Simulation summary

compound & space group & case & functional & remark & result \\
\hline
PtAl & No. 198 & free-standing (100) slab, 1.22 nm thick,, thickness: 10 atomic layers, both terminations: Al/Pt, cut 0.92 Å above the next Al/Pt layer, top-face adsorbate: H (ordered, 4.2 atoms/nm²), T: 300 K, current: in-plane <100> axis of lower conductance & PBEsol + non-self-consistent spin-orbit coupling on rescaled r²SCAN geometries & not checked against measurements & ballistic conductance per width (Fermi level shifted by -0.2 eV) 4.04 G₀/nm; ballistic conductance per width (Fermi level shifted by -0.1 eV) 3.87 G₀/nm; ballistic conductance per width (Fermi level shifted by +0.1 eV) 4.62 G₀/nm; ballistic conductance per width (Fermi level shifted by +0.2 eV) 4.81 G₀/nm \\
amorphous In-Ga-Zn oxide (In:Ga:Zn = 2:3:1) & - & In atom (bonded to 6 O; 3.89 Å from the defect) at an O vacancy with one H 2.9 Å away (charge -1; as H on metal; the missing O was bonded to 1 In and 2 Ga; the metals nearest to the vacant site are Ga at 1.4 Å, Ga at 1.6 Å, In at 2.2 Å, Ga at 2.8 Å and Ga at 3.5 Å) & r2SCAN & not checked against measurements; a learned potential made the glass; metals trap two of the electrons, and in HSE06 such forms are almost never as stable as charge +1; without the cell's charged background, about 0.2 eV higher per unit of positive charge; with the core hole its sign may differ & initial-state In 1s binding-energy shift (relative to its element's mean in the defect-free film) -0.53 eV; initial-state In 1s binding-energy shift (relative to the same atom without the defect) -0.02 eV \\
SiH2Cl* on CsCl-structured RuSi(110), Ru/Si-terminated, precovered with 12.3 O nm⁻² & - & 0.97 nm² surface supercell & rev-vdW-DF2 & this method missed its lab check on clean surfaces; the surface itself rearranges; the layer rearranges into a lower form than its reference; the search may have missed a lower arrangement of the layer; may include a further rebuilding of the surface & formation energy (against SiH4(g), HCl(g) and H2(g)) -1.00 eV; change in adsorption energy from the clean surface (positive if weaker) 1.22 eV \\
OH⁻-induced splitting of SiF3-OSiH3 (SiO2 model cluster) at its Si–O bond under aqueous conditions & - & 4 added explicit waters, c(etchant) = 1 mol/L, along the associative path & ωB97M-V/SMD//B3LYP-D4 & this method missed its lab check & Gibbs energy of the reactant complex relative to the separated reactants (25 °C) 30.3 kJ/mol; Gibbs energy of the first intermediate relative to the separated reactants (adduct, 25 °C) -82.7 kJ/mol; Gibbs energy of the second transition state relative to the separated reactants (Si-O forms, 25 °C) -51.3 kJ/mol; Gibbs energy of the second intermediate relative to the separated reactants (adduct, 25 °C) -53.8 kJ/mol; Gibbs energy of the third intermediate relative to the separated reactants (adduct, 25 °C) -16.9 kJ/mol; Gibbs energy of the fourth intermediate relative to the separated reactants (adduct, 25 °C) -35.5 kJ/mol \\
the aqueous cleavage of the Si-Si bond of SiHF-Si on an edge of a ten-atom cage cut from silicon and capped with H, as on a (100) face (a cluster model of silicon) by HF2⁻ with NH4⁺ & - & 3 further explicit waters, etchant at 1 mol/L, its parts already together, associative path & LC-ωPBE-D3(BJ)/SMD//B3LYP-D4 & this method missed its lab check & Gibbs energy of the reactant complex relative to the separated reactants (25 °C) 21.7 kJ/mol; Gibbs energy of the first transition state relative to the separated reactants (Si-F forms and H transfer, 25 °C) 30.1 kJ/mol; Gibbs energy of the first intermediate relative to the separated reactants (adduct, 25 °C) 14.6 kJ/mol; Gibbs energy of the second intermediate relative to the separated reactants (with the bond broken and a new group on the center, 25 °C) 80.3 kJ/mol; Gibbs energy of the third transition state relative to the separated reactants (Si-O forms and H transfer, 25 °C) 78.7 kJ/mol; Gibbs energy of the product complex relative to the separated reactants (25 °C) -74.5 kJ/mol \\
Al diffusion in bulk hcp Ru & - & - & RPBE & the same calculation in r2SCAN missed its lab check & migration barrier of the pair of substitutional Al and a vacancy on Ru sites 1.97 eV \\
CaF2(111) & - & reaction Ca(HCOO)* + F* + HCOOH(g) → Ca(HCOO)2* + HF(g) at a top Ca atom (originally bonded to 7 F), 1.52 nm² cell & r²SCAN+rVV10 & not checked against measurements & reaction energy of the ligand's uptake 0.10 eV \\
HfO2 & Pca21 & Mg on Hf's site, net spin 1 μB at charge -1 and 0 μB at charge -2 & r2SCAN & one charge is never the lowest (negative U); this method missed its lab check & transition level above valence band (-1/-2) 0.44 eV; transition level below conduction band (-1/-2) 4.50 eV \\
first intermediate in the aqueous cleavage of the Ta-N bond of TaO(OH)2-NHTaO(OH)2 (a cluster model of the oxidised surface of a nitride of Ta) by HO2⁻ (keeping its O-O bond) & - & 3 further explicit waters, etchant at 1 mol/L, a path on which the metal first binds the new group; at this point: with the bond whole and a new group other than water on the metal & B3LYP-D4/C-PCM & - & Ta-N distance (bond to the leaving group) 2.241 Å \\
B3-type AlN with cation-site occupancies of 25% Ca and 25% Ge & - & 0 GPa, Al24Ca12Ge12N48 quasirandom supercell, single configuration & r2SCAN & not checked against measurements & lattice constant a 4.602 Å \\
Rh(CH3C(O)CHC(CH2)O)(CO)2 adsorbed on a (100)-oriented rhodium substrate & - & - & r²SCAN+rVV10//rev-vdW-DF2 & the same calculation in rev-vdW-DF2 missed its lab check & formation energy (against Rh(s), CH4(g), H2O(g) and H2(g)) 6.48 eV \\
GaN(0001), with three Cl for every four top Ga atoms & - & one impact of a neutral 35 eV Ar atom, incident along the normal, aimed at a point 0.1 Å from the highest atom, which is Cl, on a line that passes 0.13 Å from Cl 2.1 Å above the top and 0.40 Å from Ga at the top, slab at 0 K, depths below the host's highest atom, negative above it & r²SCAN molecular dynamics & one trajectory, not a mean & kinetic energy of the projectile (at 1 fs) 35.02 eV; kinetic energy of the projectile (at 6 fs) 34.95 eV; kinetic energy of the projectile (at 11 fs) 33.88 eV; kinetic energy of the projectile (at 16.3 fs) 26.82 eV; kinetic energy of the projectile (at 21.5 fs) 9.59 eV; kinetic energy of the projectile (at 26.1 fs) 1.12 eV \\
Ru2Al3 & No. 139 & isolated [100] wire in vacuum, 0.75 nm in diameter,, modeled as a periodic Al6Ru4 cell of 10 atoms & PBEsol + non-self-consistent spin-orbit coupling on rescaled r²SCAN geometries & functionals differ widely on its moments; run without spin, though it may be magnetic & density of states at the Fermi level 0.949 states/(eV atom) \\
N2O adsorbed on CO-precovered Mo(110) with 10.7 CO per nm² & - & 1.12 nm² surface supercell & rev-vdW-DF2 & an adsorbed state may be short-lived & net Bader charge on the adsorbate -1.51 e; work function change on adsorption 0.04 eV; highest harmonic wavenumber of the adsorbate 1136 cm-1 \\
gas-phase dissociation SiCl4(NHMe2) → SiCl3(NHMe2) + Cl & - & - & CCSD(T)//ωB97X-D3(BJ) & not checked against measurements & bond dissociation energy at 0 K 4.25 eV \\
single Fe adatom at a close-packed step on the Pt(100) surface & - & - & transition-state theory on r²SCAN+rVV10 & this method missed its lab check on barriers & rate per path of hopping on the terrace (25 °C) 1.3e-09 s⁻¹; rate per path of hopping on the terrace (100 °C) 2.8e-05 s⁻¹; rate per path of hopping on the terrace (250 °C) 2.5 s⁻¹; rate per path of hopping on the terrace (400 °C) 1400 s⁻¹ \\
Ga-Zn-O in the amorphous phase (Ga:Zn at. ratio 1:1) & - & O atom (bonded to 1 Ga and 2 Zn; 1.69 Å from the defect) at interstitial H (charge +1; as a hydroxyl; nearest metals Zn at 2.2 Å, Zn at 2.5 Å, Ga at 2.7 Å, Zn at 2.7 Å and Ga at 2.8 Å) & r2SCAN & not checked against measurements; a learned potential made the glass; includes a lasting rearrangement of the glass; without the cell's charged background, about 0.2 eV higher per unit of positive charge; with the core hole its sign may differ & initial-state O 1s binding-energy shift (relative to its element's mean in the defect-free film) 0.29 eV; initial-state O 1s binding-energy shift (relative to the same atom without the defect) 0.79 eV \\
ZnTe (F-43m) with 6.25% of the Zn atoms replaced by Cu (1.1×10²¹ cm⁻³) & - & regular array of uncharged dopant atoms, r2SCAN+rVV10-optimized cell of the undoped host, spin-orbit effects omitted & r2SCAN & not checked against measurements & Fermi level below the valence band edge 0.200 eV; Fermi level below the conduction band edge 1.929 eV \\
β-Si3N4 & P63/m & Hg on Si's site, charge -3, spin 1/2, about Cs symmetry, nucleus: Hg with 3 N at 2.21 to 2.42 Å, part of the defect and with the most spin & HSE06 & this charge is never the stable one; the isotropic part lacks core polarization & principal ¹⁹⁹Hg hyperfine value (smallest in size) 20013 MHz; principal ¹⁹⁹Hg hyperfine value (middle in size) 20030 MHz; principal ¹⁹⁹Hg hyperfine value (largest in size) 20414 MHz \\
low-density amorphous InGaZnO4 (5.24 g/cm³) with an O vacancy & - & simulation cell of 168 atoms, sample ID 2 & HSE06 & a learned potential made the glass; not checked against measurements; the RPA puts such levels lower in energy & transition level below conduction band (+2/0, between each charge's most stable site) 0.08 eV \\
Ca-Sn co-doped h-BN-like AlN (8.33% Ca, 8.33% Sn of cation sites), constrained to be planar & - & 0 GPa, Al40Ca4Sn4N48 quasirandom supercell, single configuration & HSE06 on r²SCAN+rVV10 geometries & not checked against measurements & highest filled level relative to the wurtzite phase's (aligned at the anions) 0.58 eV; lowest empty level relative to the wurtzite phase's (aligned at the anions) 0.45 eV \\
[Mg(HSO4)(H2O)5]⁺ dissolved in water & - & octahedral, singlet, ligand bound by 1 sulfuryl O, protonated at sulfuryl O; ligand, in any protonation state: sulfate & ωB97M-V/SMD//B3LYP-D4 with no outer waters & - & Wiberg bond order from Mg to the ligand's sulfuryl O 0.10; lowest Wiberg bond order from Mg to water 0.08; highest Wiberg bond order from Mg to water 0.10 \\
β-ZrF4(100) with one ZrF4 adunit & - & ligand transfer F* + Si(CH3)3(NMe2) → NMe2* + SiF(CH3)3, which hands NMe2 to the added Zr atom (originally bonded to 6 F), surface unit cell of 1.54 nm² & ωB97M-V//r²SCAN+rVV10 & r2SCAN+rVV10 missed its lab check on barriers; a lower path may exist & activation barrier (from the adsorbed state) 1.22 eV; transition-state energy (relative to the separated reactants) -0.22 eV; reverse barrier (from the adsorbed products) 0.88 eV; overall barrier (largest rise from any state to a later one, desorption included) 1.36 eV \\
amorphous In-Ga-Zn oxide (In:Ga:Zn = 4:1:1) & - & O atom (bonded to 3 In; to 4 In without the defect; 3.02 Å from the defect) at an O vacancy holding one H (charge -1; as H on metal; the missing O was bonded to 3 In; nearest metals In at 2.0 Å, In at 2.1 Å, In at 2.3 Å, In at 3.1 Å and In at 3.3 Å) & r2SCAN & such values missed their lab check; a learned potential made the glass; metals trap two of the electrons, and in HSE06 such forms are almost never as stable as charge +1; includes a lasting rearrangement of the glass & quadrupole coupling C_Q of ¹⁷O 4.69 MHz; field-gradient asymmetry η 0.53 \\
zinc-blende ZnS & No. 216 & Sc substituting for Zn (ScZn), spin-polarized, total moment 0 μB at charge state +1 and 1 μB at charge state 0 & r2SCAN & such energies were too low in their lab check & vertical photoionization energy (electron release from charge 0) 0.37 eV; vertical emission energy if radiative (hole capture at charge 0) 2.34 eV \\
zinc-blende GaAs & F-43m & interstitial W, charge +1, spin 1/2, about C3v symmetry, nucleus: Ga with 4 As at 2.40 to 2.59 Å and 1 W at 2.58 Å, 2.58 Å from the atom with the most spin, mean of 3 alike & DD-PBE0 on HSE06 geometries & the isotropic part lacks core polarization & isotropic ⁶⁹Ga hyperfine coupling a -40.0 MHz; axial ⁶⁹Ga hyperfine coupling b (A∥ = a + 2b) -1.33 MHz \\
TiN(100) with Rh in place of one N atom 2.1 Å below the surface & - & - & rev-vdW-DF2 & - & height of Rh above the clean surface's top atoms -1.37 Å; displacement of Rh from the lattice site 0.77 Å; distance from Rh to the nearest Ti 2.17 Å; Bader charge of Rh -1.08 e; largest displacement of a host atom 0.97 Å \\
an O vacancy in amorphous In-Ga-Sn oxide (In:Ga:Sn = 4:1:1) & - & - & DD-PBE0 & a learned potential made the glass; leaves out levels buried in the valence band; some of its traps are shallow in r2SCAN, and may ionise in a larger cell & standard deviation over sites of the filled Kohn-Sham defect level (charge 0) 0.42 eV \\
NH2/H-terminated Si(100)-(2×1) (one of each per dimer, all NH2 on one side of the row) & - & etch step (*Si)2(*SiH)Si(NH2) + H2O(g) → (*Si)2Si(NH2)(OH) + *SiH2 (H2O breaking the Si-Si dimer bond), 1.18 nm² supercell & HSE06-D3(BJ)//r²SCAN+rVV10 & its k-points omit Γ, so the gap may be too wide & calculated gap of the thin slab with its surface states (before the step) 1.96 eV; highest occupied level of the slab (before the step, relative to vacuum) -4.84 eV; lowest unoccupied level of the slab (before the step, relative to vacuum) -2.87 eV; calculated gap of the thin slab with its surface states (after the step, with any gaseous product gone) 2.02 eV; highest occupied level of the slab (after the step, with any gaseous product gone, relative to vacuum) -4.77 eV; lowest unoccupied level of the slab (after the step, with any gaseous product gone, relative to vacuum) -2.75 eV \\
wurtzite ZnO & P63mc & F on O's site next to interstitial H, net spin 1 μB at charge +1 and 0 μB at charge 0 & DD-r²SCAN & one charge is never the lowest (negative U); the pair isn't bound at some charges; such values missed their lab check & relaxation energy (charge +1, from the geometry of charge 0) 1.33 eV; relaxation energy (charge 0, from the geometry of charge +1) 1.41 eV \\
V_O–F complex near the Al2O3/cation-terminated In0.5Ga0.5As(001) interface & - & In0.5Ga0.5As side, 0.1 Å from interface 1, i.e. the upper (001) face of In0.5Ga0.5As with cation termination meeting Al2O3 & HSE06 & one site in one model; includes a wider rearrangement of the stack; not checked against measurements & passivation reaction energy (negative if exothermic) exchanging atoms with F2 molecules (Fermi level at mid-gap of In0.5Ga0.5As) -3.81 eV; passivation reaction energy (negative if exothermic) from HF, releasing 1/2 H2 (Fermi level at mid-gap of In0.5Ga0.5As) -0.91 eV \\
hafnon (hafnium silicate) & - & vanadium substituting for Hf, charge -1, spin 1, about Cs symmetry, nucleus: O with 1 Si at 1.62 Å, 1 V at 2.10 Å and 1 Hf at 2.22 Å, 2.1 Å from the atom with the most spin, mean of 2 alike & PBEsol on HSE06 geometries & - & isotropic ¹⁷O hyperfine coupling a 4.77 MHz; axial ¹⁷O hyperfine coupling b (A∥ = a + 2b) -1.11 MHz; net spin on the atom (in its Voronoi cell) 0.012 electrons \\